- Sr3HfTi2O9 (space group P4/mmm), -1% (100) biaxial strain: GGA-PBEsol (remark: doubtful) hole mass (harmonic mean over directions) 1.207 m_e
- Fe5Pt3Ni2 (space group P4/mmm): EAM (force field) volume 12.1 Å³ per atom
- VRuO4 (space group Cmmm), +1% (001) biaxial strain: GGA-PBE longest distance from V to its first shell of neighbours 1.923 Å, strain normal to the (001) plane -0.938 %
- La2FeAlO6 (space group P4/mmm), at 12 gigapascals: GGA-PBE density of states within about 0.2 eV of the Fermi level 0.245 states/eV per atom, spin polarisation near the Fermi level -57.59 %, largest spin moment on one atom 2.033 μB
- SnCdO2 (space group P4mm), at 1.5 gigapascals: PBE+D3(BJ) hole mass (harmonic mean over directions) 0.689 m_e
- Cu3Al5 (space group Pmm2), -2.25% [001] uniaxial strain: PET-OMat-S (machine-learned potential) volume 14.2 Å³ per atom
- Li2TaAsO6 (space group R-3), lattice fixed to that of Li2TaNbO6: GGA-PBEsol mean electron mass 0.59 electron masses
- WMoN2 (space group Cm): GGA-PBEsol density of states within about 0.4 eV of the Fermi level 0.394 states/eV per atom